Simulation summary

| crystal | space group | system | functional | result |
|---|---|---|---|---|
| triclinic copper tungstate | P1̄ | +1% uniaxial strain along [001] | DFT-r2SCAN | longest Cu–X distance (X = first-shell neighbor) 2.002 Å; mean transverse strain ε_trans -0.198 % |
| La2Cu2O5 | Pbam | +0.8% biaxial strain in the (100) plane | DFT-r2SCAN | longest Cu–X distance (X = first-shell neighbor) 1.963 Å; (100) out-of-plane strain -0.862 % |
| C₁₀H₁₂Br₂CuN₄O₂ | P1̄ | at 2 GPa | r2SCAN+D3(BJ) | longest Cu–X distance (X = first-shell neighbor) 2.003 Å; volumetric strain -9.983 % |
| Mn₃CuAl₄ | Pmmm | - | DFT-PBEsol | longest Cu–X distance (X = first-shell neighbor) 2.959 Å |
| CuC₂N₃ (copper(I) dicyanamide) | Cmcm | +1% uniaxial strain along [001] | HSE06+D3 | longest Cu–X distance (X = first-shell neighbor) 1.810 Å |
| LiAgCu₄Ga₂S₈ | Amm2 | - | DFT-r2SCAN | longest Cu–X distance (X = first-shell neighbor) 2.274 Å |
| CoCu₆Al₇ | P2/m | -1.5% biaxial strain in the (001) plane | DFT-r2SCAN | longest Cu–X distance (X = first-shell neighbor) 3.093 Å; (001) out-of-plane strain 1.837 % |
| GdCu₂ | Imma | +1.5% biaxial strain in the (001) plane | DFT-PBEsol | longest Cu–X distance (X = first-shell neighbor) 3.141 Å; (001) out-of-plane strain -1.652 % |